{"compound": "KNp3O9 (potassium neptunium oxide)", "space_group": "Pm, #6", "method": "r2SCAN", "density [g cm⁻³]": 6.42}
{"compound": "Sn7Cl2F12", "space_group": "P-6, #174", "system": "119Sn Mössbauer effect", "method": "r2SCAN", "average isomer shift relative to CaSnO3 or SnO2 [mm/s]": 4.18}
{"compound": "Na3Np2PuSe6 (sodium neptunium plutonium selenide)", "space_group": "C2/m, #12", "method": "r2SCAN+rVV10 shifted to the HSE06 gap", "n∞": 2.62, "electronic contribution to the dielectric constant": 6.87, "refractive index n (λ = 589 nm)": 2.32, "zero-frequency electronic birefringence Δn(0)": 0.504, "Δn at 589 nm": 0.194, "threshold energy for direct absorption of 1 per micrometer [eV]": 1.69}
{"compound": "Na4NpO4(OH)3·2H2O", "space_group": "P-1", "method": "r2SCAN", "heat of formation [eV atom⁻¹]": -1.69}
{"compound": "NiPtGeO6", "space_group": "P-31c, #163", "method": "r2SCAN+U", "3d-projected electron count per Ni site in the occupied bands": 8.1, "occupied Ni 3d band center relative to the Fermi level [eV]": -2.98, "5d-projected electron count per Pt site in the occupied bands": 7.3, "occupied Pt 5d band center relative to the Fermi level [eV]": -4.56, "4s-projected electron count per Ge site in the occupied bands": 0.6, "occupied Ge 4s band center relative to the Fermi level [eV]": -7.80}
{"compound": "YCoSi2 (yttrium cobalt silicide)", "space_group": "Cmcm, #63", "method": "r2SCAN", "unscreened intraband plasma energy [eV]": 4.70, "minimum unscreened plasma energy over polarizations [eV]": 2.81, "lowest bulk plasmon energy [eV]": 17.26, "solar absorptance of an opaque sample [%]": 47, "visible transmittance T_vis at a film thickness of 10 nm [%]": 37, "hyperbolic spectral bandwidth Δ(ħω) [eV]": 0.00}
{"compound": "intermetallic Y3Sc2Al3", "space_group": "Immm, #71", "method": "r2SCAN", "ε″ (interband, 0.5 eV)": 19, "ε″ (interband, 0.75 eV)": 21, "ε″ (interband, 1 eV)": 27, "ε″ (interband, 1.25 eV)": 28, "ε″ (interband, 1.5 eV)": 28, "ε″ (interband, 2 eV)": 25}
{"compound": "intermetallic Ti6Zn7", "space_group": "R-3m, #166", "method": "r2SCAN", "magnetic moment [μB per atom]": 0.00}
{"compound": "Ti5CO2N2", "space_group": "R-3m, #166", "method": "r2SCAN", "average QTAIM charge of Ti [e]": 1.75, "average QTAIM charge of C [e]": -2.03, "average QTAIM charge of O [e]": -1.48, "average QTAIM charge of N [e]": -1.88}
{"compound": "Na2SnGe2O6(OH)2", "space_group": "P-1", "method": "r2SCAN", "average Bader volume per Na atom [Å³]": 8.2, "average Bader volume per Sn atom [Å³]": 9.8, "average Bader volume per Ge atom [Å³]": 7.8, "average Bader volume per O atom [Å³]": 16.1, "average Bader volume per H atom [Å³]": 2.8}
{"compound": "intermetallic LaNiGa", "space_group": "Pnma, #62", "method": "r2SCAN", "ε″ (interband, 3 eV)": 13, "ε″ (interband, 5 eV)": 7.3}
{"compound": "intermetallic La2Rh7", "space_group": "R-3m, #166", "method": "r2SCAN", "reflectivity at 450 nm [%]": 60, "reflectivity at 550 nm [%]": 63, "reflectivity at 633 nm [%]": 66, "reflectivity at 650 nm [%]": 67}
{"compound": "NbBS", "space_group": "R-3m, #166", "method": "r2SCAN+rVV10", "σ_abs/V for a small spherical nanoparticle in water at λ = 400–700 nm [μm²/μm³]": 11, "σ_abs/V for a small spherical nanoparticle in water at λ = 700–1350 nm [μm²/μm³]": 6.4}
{"compound": "KBa2P5 (potassium barium phosphide)", "space_group": "Cmc21, #36", "method": "r2SCAN+rVV10", "hole effective mass along the a axis [m_0]": 0.52, "hole mass along the b-axis [m_0]": 0.55, "mh* along c [m_0]": 4.2}
{"compound": "La15Y4In", "space_group": "P4/mmm", "method": "r2SCAN", "heat of formation [eV atom⁻¹]": -0.06}
{"compound": "LaAuZn2In", "space_group": "I-4m2", "method": "r2SCAN", "volume per atom [A^3/atom]": 21.4}